siliceous ferrierite (SiO₂) in Immm, H interstitial (Hᵢ)
functional: r²SCAN
binding energy of an extra hydrogen atom to the host lattice: -2.23 eV
partial atomic volume of a single added H atom: -22.9 Å3
net spin moment change of the simulation cell after inserting one hydrogen atom: 1 μ_B

BaZn₁₁ intermetallic in I4₁/amd, H interstitial (Hᵢ)
functional: r²SCAN
binding energy of an extra hydrogen atom to the host lattice: -0.53 eV
partial atomic volume of a single added H atom: 2.2 Å3
net spin moment change of the simulation cell after inserting one hydrogen atom: 0.00 μ_B